DFT results

[rSCAN] Ba2LaTaO6 (space group R-3), Ca substituting for Ta, 1 in 4: total magnetic moment per cell = 3 Bohr magnetons, largest local magnetic moment (spin contribution) = 0.376 Bohr magnetons
[rVV10] TaMo3ReS10 (space group Cm), sheet, 1 layer: cleavage energy = 0.46 J m⁻²
[DD-r²SCANH] Pb2AlTaO6 (space group R-3), Ge substituting for Al, 1 in 4: calculated HOMO-LUMO gap = 0.000 eV
[r2SCAN] LaCu2O4 (space group No. 88): total magnetic moment per atom = 0.14 μ_B/atom
[MS1] Pb4STe2Se (space group No. 139) (remark: doubtful: it includes the strain energy of another functional's geometry): ΔHf = -0.39 eV per atom
[BEEF-vdW] YScSn (space group No. 129) (remark: doubtful: it includes the strain energy of another functional's geometry): ΔHf = -0.62 eV per atom
[r2SCAN] LaNiIn (space group No. 157): density of states N(E) averaged over approximately EF ± 0.4 eV = 0.692 states/eV per atom
[r²SCAN+SOC] Ba6IrPt2 (space group R-3), Ca substituting for Ba, 1 in 24: density of states N(E) averaged over approximately EF ± 0.4 eV = 0.632 states/eV per atom
[AM05] (001)-oriented Au2Ag8In surface (space group No. 12), 6.2 Å thick: WF = 4.17 eV
[optB88-vdW] FeRh4ZnSnPb (space group No. 119) (remark: doubtful: it includes the strain energy of another functional's geometry): ΔHf = -0.17 eV per atom
[r2SCAN] Mg3Rh3In (space group No. 166), Co substitutional on Rh, with 16.7% cobalt: unit-cell edge length a = 8.768 angstrom, unit-cell edge length c = 5.345 angstrom, average distance from the impurity site to the 8 nearest atoms = 2.663 angstrom, volumetric strain based on volume per atom = -1.360 %
[r²SCAN+SOC] (001)-oriented CaPt4Ge2 surface (space group No. 136), 5.9 Å thick (remark: doubtful: it includes the strain energy of another functional's geometry): specific surface energy = 1.44 J m⁻²
[r²SCAN+D3(BJ)] HfSnPt2Se8 (space group No. 10), vanadium substitutional on Hf, 1 out of 4: unit-cell edge length a = 6.418 angstrom, unit-cell edge length b = 3.755 angstrom, unit-cell edge length c = 11.54 angstrom, average distance from the impurity site to the 6 nearest atoms = 2.573 angstrom, volumetric strain based on volume per atom = -2.254 %
[r2SCAN] In5Al2Sb7 (space group No. 1): calculated largest spacing between adjacent energy levels near the Fermi level = 0.586 eV, calculated HOMO-LUMO gap = 0.586 eV
[vdW-DF2] Li2PdBr6 (space group No. 162): calculated min. direct gap = 0.771 eV
[HSE06] SiC2N4 (space group No. 224): calculated largest spacing between adjacent energy levels near the Fermi level = 5.452 eV, calculated HOMO-LUMO gap = 5.452 eV